DFT-r2SCAN run on perovskite calcium iridate, (010) surface plane finished: E_ads(H) from r2SCAN = -0.852 eV, adsorption energy of CO calculated with the r²SCAN functional = -2.13 eV, E_ads(H) − E_ads(CO) (r²SCAN) = 1.27 eV
DFT-r2SCAN run on perovskite lutetium nickelate [Pnma], (111) surface plane finished: E_ads(H) from r2SCAN = -2.40 eV, adsorption energy of CH3 calculated with the r²SCAN functional = -1.15 eV, E_ads(H) − E_ads(CH3) (r²SCAN) = -1.25 eV
DFT-r2SCAN run on monoclinic HfNi3Si2 [C2/m], (11-3) surface plane finished: E_ads(H) from r2SCAN = -0.83 eV, E_ads(S) from r2SCAN = -2.497 eV, hydrogen adsorption energy minus sulfur adsorption energy with the r2SCAN meta-GGA functional = 1.67 eV
DFT-r2SCAN run on tetragonal Ru2Pt3 [I4/mmm], (105) surface plane, slab: large finished: E_ads(H) from r2SCAN = -0.71 eV, E_ads(S) from r2SCAN = -2.66 eV, hydrogen adsorption energy minus sulfur adsorption energy with the r2SCAN meta-GGA functional = 1.95 eV
DFT-r2SCAN run on tetragonal Pd4CdSi2 [P4_2/mnm], (100) surface plane, slab: large finished: E_ads(H) from r2SCAN = -0.37 eV, adsorption energy of CO calculated with the r²SCAN functional = -1.223 eV, E_ads(H) − E_ads(CO) (r²SCAN) = 0.85 eV
DFT-r2SCAN run on rhombohedral PtTe [R-3m], (0001) surface plane finished: E_ads(H) from r2SCAN = 0.68 eV, adsorption energy of OOH calculated with the r²SCAN functional = 4.337 eV, E_ads(H) − E_ads(OOH) (r²SCAN) = -3.66 eV
DFT-r2SCAN run on rhombohedral Fe2Co4GaSi [R-3m], (11-20) surface plane finished: E_ads(H) from r2SCAN = -0.78 eV, E_ads(S) from r2SCAN = -2.459 eV, hydrogen adsorption energy minus sulfur adsorption energy with the r2SCAN meta-GGA functional = 1.68 eV
DFT-r2SCAN run on monoclinic AgAu5 [Cm], (20-1) surface plane finished: E_ads(H) from r2SCAN = 0.01 eV, adsorption energy of OOH calculated with the r²SCAN functional = 4.131 eV, E_ads(H) − E_ads(OOH) (r²SCAN) = -4.13 eV
DFT-r2SCAN run on RbAg4Cd8 [I4/mmm], (100) surface finished: E_ads(H) from r2SCAN = 0.052 eV, adsorption energy of CO calculated with the r²SCAN functional = -0.19 eV, E_ads(H) − E_ads(CO) (r²SCAN) = 0.24 eV
DFT-r2SCAN run on tetragonal Mn2Pd3 [I4/mmm], (001) surface plane finished: E_ads(H) from r2SCAN = -0.27 eV, E_ads(S) from r2SCAN = -1.518 eV, hydrogen adsorption energy minus sulfur adsorption energy with the r2SCAN meta-GGA functional = 1.25 eV
DFT-r2SCAN run on tetragonal CaZn11 [I4_1/amd], (110) surface plane, slab: large finished: E_ads(H) from r2SCAN = -0.242 eV
DFT-r2SCAN run on Ta4In [C2/m], (100) surface finished: E_ads(H) from r2SCAN = -1.221 eV
DFT-r2SCAN run on orthorhombic Sr3Au11 [Immm], (123) surface plane finished: E_ads(H) from r2SCAN = -0.183 eV, adsorption energy of CO calculated with the r²SCAN functional = -0.45 eV, E_ads(H) − E_ads(CO) (r²SCAN) = 0.27 eV
DFT-r2SCAN run on Nb3Se4 [P63/m], (10-10) surface finished: E_ads(H) from r2SCAN = -1.00 eV
DFT-r2SCAN run on orthorhombic Fe5Ga3 [Cmmm], (221) surface plane finished: E_ads(H) from r2SCAN = -0.85 eV, E_ads(N) from r2SCAN = -0.28 eV, hydrogen adsorption energy minus nitrogen adsorption energy with the r2SCAN meta-GGA functional = -0.57 eV
DFT-r2SCAN run on hexagonal Hf9Mo4Si [P6_3/mmc], (10-10) surface plane finished: E_ads(H) from r2SCAN = -1.44 eV